Simulation summary

Task: estimate the HSE06 hybrid DFT result for the Na–Cu complex (Na<sub>Zn</sub>–Cu<sub>Zn</sub>) in wurtzite zinc monoxide (P6<sub>3</sub>mc, No. 186) (charge -1, spin 1/2, about Cs symmetry, nucleus: Zn with 4 O at 1.92 to 1.98 Å, 3.2 Å from the atom with the most spin, mean of 2 alike) (remark: the isotropic part lacks core polarization).
Answer: isotropic hyperfine coupling constant of ⁶⁷Zn -2.40 MHz and b(⁶⁷Zn) (hyperfine convention A∥ = a + 2b) -0.30 MHz

Q: What does r²SCAN on HSE06 geometries give for the Zn–In complex (Zn<sub>Ga</sub>–In<sub>Ga</sub>) in wurtzite gallium mononitride (charge 0, spin 1/2, about Cs symmetry, nucleus: Zn with 4 N at 1.98 to 2.13 Å, part of the defect, 2.13 Å from the atom with the most spin) (remark: the isotropic part lacks core polarization)?
A: The isotropic hyperfine coupling constant of ⁶⁷Zn is -31.7 MHz and the b(⁶⁷Zn) (hyperfine convention A∥ = a + 2b) is 5.70 MHz.